Computed values

ordered Hf<sub>0.5</sub>Zr<sub>0.5</sub>O<sub>2</sub> (Pc), Y-vacancy pair (YZr–VO), polar orthorhombic phase, Hf and Zr in alternate (001) planes, charge +2, spin 1/2, on the O site with 1 Hf and 2 Zr at a mean 2.11 Å, about C1 symmetry, nucleus: Y with 7 O at 2.18 to 2.79 Å, part of the defect, 2.35 Å from the atom with the most spin by r2SCAN on HSE06 geometries (remark: the isotropic part lacks core polarization) -> ⁸⁹Y isotropic hyperfine coupling constant 0.99 MHz, ⁸⁹Y uniaxial hyperfine constant (A∥ − a<sub>iso</sub>)/2 -0.67 MHz
cubic yttrium sesquioxide, Zr on the Y site (ZrY), charge 0, spin 1/2, on the Y site with 6 O at a mean 2.28 Å, about C3 symmetry, nucleus: Y with 6 O at 2.24 to 2.34 Å, 3.81 Å from the atom with the most spin, mean of 3 alike by r2SCAN on HSE06 geometries (remark: hardly checked against measurements for such a metal; the isotropic part lacks core polarization) -> ⁸⁹Y isotropic hyperfine coupling constant 0.04 MHz, ⁸⁹Y uniaxial hyperfine constant (A∥ − a<sub>iso</sub>)/2 -1.21 MHz
monoclinic zirconium(IV) oxide (P2<sub>1</sub>/c), N-Y pair (NO–YZr), charge -1, spin 1/2, on the O site with 4 Zr at a mean 2.21 Å, about C1 symmetry, nucleus: Y with 6 O at 2.15 to 2.34 Å and 1 N at 2.46 Å, part of the defect, 2.46 Å from the atom with the most spin by PBEsol on HSE06 geometries (remark: this charge is never the stable one; the isotropic part lacks core polarization) -> ⁸⁹Y isotropic hyperfine coupling constant -8.38 MHz, ⁸⁹Y uniaxial hyperfine constant (A∥ − a<sub>iso</sub>)/2 -5.24 MHz
HfO2 (Pca21), Y on Hf's site next to a vacancy of O, charge +2, spin 1/2, on the O site with 3 Hf at a mean 2.10 Å, about C1 symmetry, nucleus: Y with 7 O at 2.17 to 2.82 Å, part of the defect, 2.34 Å from the atom with the most spin by hybrid DFT (HSE06) (remark: the electron may be partly the host's own; the isotropic part lacks core polarization) -> ⁸⁹Y isotropic hyperfine coupling constant 1.08 MHz, ⁸⁹Y uniaxial hyperfine constant (A∥ − a<sub>iso</sub>)/2 -0.64 MHz